formula  space group  theory  result
Tl4Ni7P6O24  Cm  r2SCAN+U  electron occupation of the 3p subshell per phosphorus atom 1.0; P 3p-band center vs. VBM (occupied states) -5.76 eV; electron occupation of the 2p subshell per oxygen atom 5.1; O 2p-band center vs. VBM (occupied states) -3.52 eV
Bi2LaO6  P-31m  r²SCAN  electron occupation of the 5d subshell per lanthanum atom 1.0; occupied La 5d band centre relative to EF -4.13 eV; electron occupation of the 4f subshell per lanthanum atom 0.2; occupied La 4f band centre relative to EF -3.14 eV; electron occupation of the 6s subshell per bismuth atom 1.2; occupied Bi 6s band centre relative to EF -10.14 eV
Sc3PbC  Pm-3m  r²SCAN  electron occupation of the 2p subshell per carbon atom 3.5; occupied C 2p band centre relative to EF -3.01 eV
C11H12N2O  P21  r2SCAN+rVV10  electron occupation of the 2p subshell per nitrogen atom 3.3; N 2p-band center vs. VBM (occupied states) -4.87 eV
2H-GaCuO2  -  r²SCAN  electron occupation of the 3d subshell per copper atom 9.6; Cu 3d-band center vs. VBM (occupied states) -1.56 eV; electron occupation of the 4s subshell per gallium atom 0.5; Ga 4s-band center vs. VBM (occupied states) -7.69 eV; electron occupation of the 4p subshell per gallium atom 0.7; Ga 4p-band center vs. VBM (occupied states) -5.65 eV
Pr2GeO4CN2  P-1  r²SCAN  electron occupation of the 5d subshell per praseodymium atom 1.2; Pr 5d-band center vs. VBM (occupied states) -3.47 eV; electron occupation of the 4s subshell per germanium atom 0.6; Ge 4s-band center vs. VBM (occupied states) -7.35 eV; electron occupation of the 4p subshell per germanium atom 0.9; Ge 4p-band center vs. VBM (occupied states) -4.55 eV
Pr3InO  Pm-3m  r²SCAN  electron occupation of the 5d subshell per praseodymium atom 2.1; occupied Pr 5d band centre relative to EF -1.99 eV; electron occupation of the 5s subshell per indium atom 1.2; occupied In 5s band centre relative to EF -5.66 eV; electron occupation of the 5p subshell per indium atom 2.3; occupied In 5p band centre relative to EF -1.70 eV
GaAgP2O7  P21/c  r²SCAN  electron occupation of the 3p subshell per phosphorus atom 1.1; P 3p-band center vs. VBM (occupied states) -5.99 eV; electron occupation of the 2p subshell per oxygen atom 5.0; O 2p-band center vs. VBM (occupied states) -3.57 eV
Y2CeI6  C2/m  r2SCAN+rVV10  electron occupation of the 5d subshell per cerium atom 2.2; electron occupation of the 4f subshell per cerium atom 1.3; Ce 4f-band center vs. VBM (occupied states) -0.09 eV; electron occupation of the 4d subshell per yttrium atom 2.0; electron occupation of the 5p subshell per iodine atom 5.2; I 5p-band center vs. VBM (occupied states) -4.14 eV
C14H16N2NiO6  P21/c  r2SCAN+rVV10  electron occupation of the 2p subshell per nitrogen atom 3.6; N 2p-band center vs. VBM (occupied states) -5.34 eV; electron occupation of the 1s subshell per hydrogen atom 0.6; H 1s-band center vs. VBM (occupied states) -6.65 eV; electron occupation of the 3d subshell per nickel atom 8.3; Ni 3d-band center vs. VBM (occupied states) -1.54 eV
Tl5Sr3  Cmcm  r²SCAN  electron occupation of the 6s subshell per thallium atom 1.6; occupied Tl 6s band centre relative to EF -6.32 eV; electron occupation of the 6p subshell per thallium atom 2.3; occupied Tl 6p band centre relative to EF -1.77 eV
HfNbCu  P4/nmm  r²SCAN  electron occupation of the 5d subshell per hafnium atom 3.1; occupied Hf 5d band centre relative to EF -2.04 eV; electron occupation of the 4d subshell per niobium atom 4.4; occupied Nb 4d band centre relative to EF -1.64 eV; electron occupation of the 3d subshell per copper atom 9.7; occupied Cu 3d band centre relative to EF -3.43 eV
InCaTlSe3  Cmcm  r2SCAN+rVV10  electron occupation of the 6s subshell per thallium atom 1.9; Tl 6s-band center vs. VBM (occupied states) -4.27 eV; electron occupation of the 6p subshell per thallium atom 0.9; electron occupation of the 5s subshell per indium atom 1.0; In 5s-band center vs. VBM (occupied states) -6.12 eV; electron occupation of the 5p subshell per indium atom 1.8
Bi5Rh2O12  C2/m  r²SCAN  electron occupation of the 2p subshell per oxygen atom 4.9; occupied O 2p band centre relative to EF -3.65 eV
Ca3Zn8Ga  R3m  r²SCAN  electron occupation of the 3d subshell per zinc atom 10; occupied Zn 3d band centre relative to EF -7.54 eV; electron occupation of the 4s subshell per gallium atom 1.8; occupied Ga 4s band centre relative to EF -5.79 eV; electron occupation of the 4p subshell per gallium atom 3.2; occupied Ga 4p band centre relative to EF -2.72 eV
Ce3Pa2PuN6  C2/m  r²SCAN  electron occupation of the 5d subshell per cerium atom 1.8; occupied Ce 5d band centre relative to EF -2.46 eV; electron occupation of the 4f subshell per cerium atom 1.0; occupied Ce 4f band centre relative to EF -0.69 eV; electron occupation of the 6d subshell per protactinium atom 2.0; occupied Pa 6d band centre relative to EF -3.60 eV
Ir2NiGe4  C2/m  r²SCAN  electron occupation of the 3d subshell per nickel atom 8.8; occupied Ni 3d band centre relative to EF -2.64 eV; electron occupation of the 5d subshell per iridium atom 8.1; occupied Ir 5d band centre relative to EF -3.11 eV; electron occupation of the 4s subshell per germanium atom 1.5; occupied Ge 4s band centre relative to EF -8.80 eV
Mo3Bi10O24  C2  r²SCAN  electron occupation of the 2p subshell per oxygen atom 4.9; O 2p-band center vs. VBM (occupied states) -2.52 eV
IrAuSn4  P4/mmm  r²SCAN  electron occupation of the 5p subshell per tin atom 2.5; occupied Sn 5p band centre relative to EF -4.01 eV
WTi2  I4/mmm  r²SCAN  electron occupation of the 3d subshell per titanium atom 2.9; occupied Ti 3d band centre relative to EF -1.40 eV; electron occupation of the 5d subshell per tungsten atom 5.2; occupied W 5d band centre relative to EF -1.78 eV
Ru6MgSc5  Immm  r²SCAN  electron occupation of the 3d subshell per scandium atom 1.8; occupied Sc 3d band centre relative to EF -1.82 eV; electron occupation of the 4d subshell per ruthenium atom 7.6; occupied Ru 4d band centre relative to EF -1.62 eV
Rb3InP2  P-1  r2SCAN+rVV10  electron occupation of the 4p subshell per rubidium atom 6.0; Rb 4p-band center vs. VBM (occupied states) -12.11 eV; electron occupation of the 5s subshell per indium atom 1.1; In 5s-band center vs. VBM (occupied states) -5.71 eV; electron occupation of the 5p subshell per indium atom 1.9; electron occupation of the 3p subshell per phosphorus atom 4.3
P-phase NbNaO3  -  r²SCAN  electron occupation of the 4d subshell per niobium atom 2.5; Nb 4d-band center vs. VBM (occupied states) -3.47 eV; electron occupation of the 2p subshell per oxygen atom 4.9; O 2p-band center vs. VBM (occupied states) -2.04 eV
NaEuPt2P2  P63/mmc  r²SCAN  electron occupation of the 5d subshell per europium atom 1.8; electron occupation of the 4f subshell per europium atom 6.7; occupied Eu 4f band centre relative to EF -0.36 eV; electron occupation of the 5d subshell per platinum atom 9.0; occupied Pt 5d band centre relative to EF -3.63 eV; electron occupation of the 3p subshell per phosphorus atom 3.7